Crystal & Case & Functional & Remark & log10 uptake rate on Ru(0001) minus log10 uptake rate on SiOCH at 150 °C & log10 uptake rate on Ru(0001) minus log10 uptake rate on SiOCH at 250 °C & log10 uptake rate on Ru(0001) minus log10 uptake rate on SiOCH at 350 °C \\
\hline
bare Ru(0001) versus methylated amorphous SiO2 (a model of SiOCH), with 2.8 Si-CH3 and 1.4 OH per nm² & initial uptake of RuO4 after the inhibitor bis(dimethylamino)dimethylsilane (100 Pa; a layer with a one-molecule gap in each cell wherever it stays, which leaves SiOCH with none), precursor at 10 Pa & transition-state theory on optB88-vdW//r²SCAN+rVV10 (no better than guessing on published processes) & r2SCAN+rVV10 missed its lab check on sticking probabilities; first steps on ideal surfaces, not a film's selectivity; one patch of a glass that a learned potential made; the slab may have a lower form; this approach missed its lab check on selectivity; uptake on Ru(0001) may be too high; uptake on SiOCH may be too low & 12.0 & 10.5 & 9.5 \\